- ZnCuLi3Hf (space group #160): HSE06 hybrid DFT volume per atom 14.8 A^3/atom
- VGeSb (space group #107): HSE06 hybrid DFT volume per atom 16.7 A^3/atom
- Sn2STeSe2 (space group #8): rVV10 volume per atom 34.0 A^3/atom
- AlCuNiTi (space group #216), at 12 GPa: r2SCAN meta-GGA volume per atom 12.1 A^3/atom
- Na2K2GeO4 (space group #12): HSE06 hybrid DFT volume per atom 14.5 A^3/atom
- Si3Ge2Sn (space group #119), at 3 GPa: r2SCAN+rVV10 volume per atom 22.2 A^3/atom
- In2TeS4 (space group #12), -1.5% biaxial strain in the (001) plane: r2SCAN+D3(BJ) volume per atom 25.6 A^3/atom
- TlSe-type GaInTe2: PET-MAD-S 1.6 (machine-learned potential) volume per atom 30.8 A^3/atom